Formula, System, Method, Remark, Result
gallium nitride (GaN), "tin replacing gallium paired with a nitrogen self-interstitial, charge 0, C1 but nearly Cs symmetry, atom: the defect's N, with 1 N, 2 Ga and 1 Sn as neighbours", DFT-r2SCAN, -, largest principal self-force constant with all other atoms frozen 36.1 eV/Å²; second-largest eigenvalue of the single-atom Hessian (all other atoms frozen) 12.8 eV/Å²; smallest eigenvalue of the on-site force-constant matrix with all other atoms held fixed 11.5 eV/Å²
near-interface oxygen interstitial in SiO2/4H-SiC(11-20), "on the a-SiO2 side, 0.6 Å from interface 1, bonds to Si: 2 at charge +2, 2 at charge -2", DFT-r2SCAN, one site in one model; shallow levels aren't counted; its rebonding leaves an atom further out short of a bond; the defect moves or rebonds away from this site; its depth differs with its charge, thermodynamically stable charge state with EF at the 4H-SiC valence band maximum 2 e; stable charge state at the CBM of 4H-SiC -2 e
atomic H on the Si-terminated C49-TiSi2(021) surface, "axes a < c < b, 1.2 H atoms/nm², most stable site", rev-vdW-DF2, this method missed its lab check on pure metals; the real surface would probably be partly covered by its own adatoms, E_ads(H) vs. ½ H2(g) (exothermic if < 0) -0.35 eV
baddeleyite-type hafnium oxide, "titanium replacing hafnium paired with an oxygen vacancy, at the O site with 3 Hf neighbors (average distance 2.08 Å), spin moment 2 μB in the 0 charge state and 1 μB in the -1 charge state, with the -1 charge state in a metastable structure", HSE06 + one-dimensional multiphonon theory, "such values missed their lab check badly, and real capture can be far faster", "direct multiphonon electron capture cross-section at 300 K, charge state 0 2.2e-16 cm²; direct multiphonon electron capture cross-section at 150 K, charge state 0 2.6e-16 cm²; direct multiphonon electron capture cross-section at 450 K, charge state 0 2e-16 cm²; nonradiative electron capture coefficient at 300 K, direct multiphonon emission, for a center initially in charge state 0 2e-09 cm³/s; local Arrhenius activation energy of the electron-capture cross-section σn at about 300 K, trap charge 0 before capture -0.01 eV"
Co substituting for Ni at the (111) twin boundary in MnP-type NiSi, "substituting on the most compressed Ni site, one solute atom per 1.14 nm²", DFT-r2SCAN, not checked against measurements, "solute binding energy relative to a substitutional site in bulk NiSi, negative if bound 0.05 eV"
a bilayer of GaSe-type GaInS2 (S-Ga-In-S from the bottom) on GaSe-type GaInS2 (S-In-Ga-S from the bottom) with its upper layer shifted 5/12 of the cell's long diagonal from AbbA AccA stacking, "sites lettered from the bottom, anions in capitals, AbbA BaaB is at 1/3", r2SCAN+rVV10, not checked against measurements, energy referenced to the AbbA BaaB stacking configuration 9.11 meV per unit cell; d_int (distance between the layers' facing atomic planes) 3.212 Å
amorphous In-Ga-Zn oxide (In:Ga:Zn = 4:1:1), "O atom (bonded to 3 In and 1 Ga; 2.65 Å from the defect) at interstitial H (charge -1; as H on metal; nearest metals Ga at 1.6 Å, In at 2.0 Å, In at 3.1 Å, In at 3.3 Å and In at 3.4 Å)", HSE06 on r2SCAN geometries, such values missed their lab check; a learned potential made the glass; usually not the lowest form at this charge; includes a lasting rearrangement of the glass, ¹⁷O C_Q -2.49 MHz
"dimerized Ge(100) (2×1) fully covered by OH/H pairs, one per dimer, with the OH groups in line along one side of the row", "N atom (in C4H13N2Si; bonded to 2 C and Si; accepting an H bond from O) of the adsorbed product of the step O-H* + SiH(NMe2)3 → O-SiH(NMe2)2* + HNMe2, at a coverage of 0.78/nm²", PBEsol ΔSCF on r2SCAN+rVV10 geometries, "its lab check passed, but had no case like this; the product may have lower forms", "N 1s binding energy (referenced to the vacuum level of the adsorbate-free surface, calibrated to one measured line) 403.63 eV"